With mBJ, we obtain for TiSi2C3 in P3m1 a mean electron mass of 0.65 m_e.